DFT results

Crystal	System	Functional	Remark	²⁷Al isotropic hyperfine coupling constant [MHz]	²⁷Al anisotropic hyperfine constant b (A∥ = a + 2b) [MHz]
corundum (Al$_{2}$O$_{3}$)	Ge$_\text{Al}$ center, charge -2, spin 1/2, about C3 symmetry, nucleus: Al with 6 O at 1.78 to 2.00 Å, 4.04 Å from the atom with the most spin, mean of 3 alike	r2SCAN on HSE06 geometries	this charge is never the stable one; the isotropic part lacks core polarization	2.84	0.37